Crystal; Space group; Theory; Mean Bader charge (C) [e]; Mean Bader charge (H) [e]; Mean Bader charge (O) [e]; Mean Bader charge (N) [e]
C18H33N3O5; P1; r2SCAN+rVV10; 0.33; 0.07; -1.05; -0.96